Calculated properties

Within r2SCAN+D3(BJ), KCuC₂ [P4/mmm] is found to have a hole mass (harmonic mean over directions) of 1.019 m_e.